{"formula": "clean W(110) surface", "case": "methoxo(methyl)bis(methylcyclopentadienyl)hafnium adsorbed on a full inhibitor layer of butanethiol (bound by BuSH → C4H9S* + ½ H2; 6.1 per nm²), at a gas pressure of 10 Pa, in a 1.48 nm² simulation cell", "xc": "transition-state theory on r2SCAN+rVV10", "remark": "not checked against measurements; with estimated vibrations", "common logarithm of the fraction of sites occupied by the intact molecule at equilibrium at 250 °C, disregarding reactions": -10.3}